Simulation summary

With r2SCAN meta-GGA, we obtain for PdCo7 [#225] a volume of 11 Å³ per atom.
Calculations on LiFe(SO4)F [P-1] with r²SCANh yield a volume of 11 Å³ per atom.
With r²SCAN+rVV10, we obtain for GaGeBi2 [#6] a volume of 31 Å³ per atom.
Calculations on Au2NiAs2 [#123] with r²SCAN+rVV10 yield a volume of 17 Å³ per atom.
With r²SCAN+rVV10, we obtain for MgSiF6 [R-3] a volume of 11 Å³ per atom.
With r2SCAN meta-GGA, we obtain for NbMn2 [P63/mmc] a volume of 15 Å³ per atom.
Calculations on Zr5Sc4S9 [#187] with r²SCAN+rVV10 yield a volume of 18 Å³ per atom.
Calculations on Ga2PdZnTe5 [#194] with r²SCAN+rVV10 yield a volume of 30 Å³ per atom.
Calculations on InNi3P5 [#4] with r²SCAN+rVV10 yield a volume of 16 Å³ per atom.
Calculations on MnPb3O4 [#176] with r²SCAN+U+rVV10 yield a volume of 20 Å³ per atom.
Calculations on Cu2ScO4 [I41/a] with r2SCAN meta-GGA yield a volume of 10 Å³ per atom.
With r2SCAN meta-GGA, we obtain for BaGe2O4 [#14] a volume of 19 Å³ per atom.